First-principles data

crystal & space group & case & functional & remark & result \\
\hline
zirconium trialuminide & #139 & randomly distributed Zr_Al substitutional defects, D023 phase, concentration of 8% on the Al sublattice, or 5.8 per 100 total lattice sites & PBEsol & - & typical Zr–Zr nearest-neighbor distance 2.99 angstrom; typical separation of Zr from its nearest Al neighbour 2.82 angstrom; typical Al–Al nearest-neighbor distance 2.83 angstrom \\
single K atom on freestanding 1H-phase WSe2 monolayer with two Se vacancies on opposite faces at nearest sites & - & - & rev-vdW-DF2 on r2SCAN+rVV10 geometries & the same calculation in r2SCAN+rVV10 missed its lab check & E_sheet + E_free atom − E_sheet+atom at the most stable site 2.06 eV; energy relative to an adatom on the pristine sheet at its deepest site -1.17 eV \\